Calculated properties

| compound | space group | case | method | remark | result |
|---|---|---|---|---|---|
| amorphous SiO$_2$ surface model (OH coverage = 4.1 nm⁻²) | - | band of the Si-O stretch of O bonded to Hf and Si (the lower in wavenumber of 2 such; 3 modes per cell) at the reacting site after the step O-H* + (O)2Hf(NEtMe)2* → (O)3Hf(NEtMe)* + HNEtMe (earlier: Hf(NEtMe)4 binds at O-H and loses NEtMe as HNEtMe, then the grafted group loses NEtMe as HNEtMe to another O-H), 1.5 nm² supercell | r2SCAN+rVV10 | one small patch, and a learned potential made the glass; the product may have lower forms | average interatomic distance in the bonds that stretch 1.608 Å; longitudinal interatomic force constant (Cartesian IFC) of the bond 27.2 eV/Å²; assigned motion's contribution to the vibrational band 62 % |
| Ta_Al at the Σ11 (113)[1$\bar{1}$0] STGB in L1₂ Al$_3$Sc | - | solute concentration per unit boundary area: 1.81 nm⁻² | PBEsol + Landauer transport | the same calculation in r2SCAN missed its lab check on pure metals' clean boundaries; may not be converged | excess specific resistance relative to the clean boundary 0.020 fΩ m²; specific resistance 1.73 fΩ m²; average electron reflection coefficient 49.9 %; Landauer–Büttiker conductance per unit area 0.2881 ×10¹⁵ S/m² |
| amorphous InGaZnO4 with 6.9 OH per nm² | - | surface O atom (bonded to H and Ga, and to Ti of the adsorbate; donating an H bond to O; 1.4 Å below the adsorbate-free surface's top heavy atom) beside the adsorbed product of the step O-Ti(OiPr)3* + H2O → O-Ti(OH)(OiPr)2* + iPrOH (earlier: Ti(OiPr)4 binds at O-H and loses OiPr as iPrOH), coverage 0.86 per nm² | r2SCAN ΔSCF on r2SCAN+rVV10 geometries | its lab check passed, but had no case like this; one small patch, and a learned potential made the glass; the surface is metastable, as it has a lower form; the product may have lower forms | O 1s binding energy (referenced to the vacuum level of the adsorbate-free surface, calibrated to one measured line) 536.17 eV; O 1s chemical shift referenced to the substrate's own O 1s line 1.62 eV; initial-state part of BE(O 1s) − BE(substrate O 1s) 0.60 eV; final-state contribution to the O 1s core-level shift relative to the substrate peak 1.02 eV |
| a single Cl adatom on bare InAs(110) | - | - | HSE06+D3(BJ)//r2SCAN+rVV10 | not checked against measurements; the program warned about an electronic state | energy change on adsorbing an isolated atom on the surface (negative if bound) -2.244 eV |
| the transition state of the gas-phase protolysis WH(O)Cl3 + H2 → WH2(O)Cl2 + HCl | - | singlet path | ωB97X-V | - | imaginary frequency magnitude 696 1/cm; W–H bond length (additional bond between the reactants) 2.01 Å; MBO of the extra W–H bond between the two reactants 0.22; net charge of the first reactant fragment from Hirshfeld population analysis -0.09 e |
| hydrolytic cleavage of the Si-O bond in aqueous Si(CH$_3$)$_2$(OH)-OH (a cluster representing a low-k OSG dielectric) | - | associative route in pure H₂O, 3 explicit waters in addition to the reactants | r2SCAN-D4/SMD//B3LYP-D4 | this method missed its lab check | free energy of the pre-reaction complex with respect to the isolated reactants at 25 °C 7.0 kJ mol⁻¹; Gibbs free energy of the first transition state (Si-O bond formation and 3 H transfers) relative to the separated reactants at 25 °C 114.6 kJ mol⁻¹; Gibbs free energy at 25 °C of adduct intermediate Int1 referenced to the infinitely separated reactants 112.2 kJ mol⁻¹; Gibbs free energy change from the separated reactants to the second intermediate, an adduct, at 25 °C 122.7 kJ mol⁻¹; relative Gibbs energy of intermediate 3 (adduct, 25 °C, separated reactants = 0) 113.3 kJ mol⁻¹; ΔG$_{TS4}$ relative to infinitely separated reactants (Si-O broken, 3 H transferred), 25 °C 113.9 kJ mol⁻¹ |
| bare W(110) surface | - | Si atom (bonded to N and H, and to 3 W of the surface) of intact adsorbed SiH3(NiPr2), surface concentration Γ = 0.88 nm⁻² | r2SCAN+rVV10 | partly dissociated, with a bond stretched by over 18%; at best metastable, as a reacted form is lower | r(Si-N) 1.70 Å; r(Si-H) 1.70 Å; distance from Si to the nearest surface W atom 2.49 Å; longest Si–W bond length to the surface 2.67 Å; height along the surface normal, measured from the adsorbate-free slab's topmost heavy atom 1.9 Å |
| monoclinic HfO$_2$ | P2$_1$/c | nearest-neighbor In$_\text{Hf}$–N$_\text{O}$ pair, charge -1, spin 1/2, on the O site with 3 Hf at a mean 2.08 Å, about C1 symmetry, nucleus: Hf with 6 O at 2.04 to 2.25 Å and 1 N at 2.16 Å, 2.16 Å from the atom with the most spin | hybrid DFT (HSE06) | this charge is never the stable one; the isotropic part lacks core polarization | smallest-magnitude principal value of the ¹⁷⁷Hf hyperfine tensor -22.3 MHz; intermediate-magnitude principal value of the ¹⁷⁷Hf hyperfine tensor -22.9 MHz; largest-magnitude principal value of the ¹⁷⁷Hf hyperfine tensor -24.5 MHz |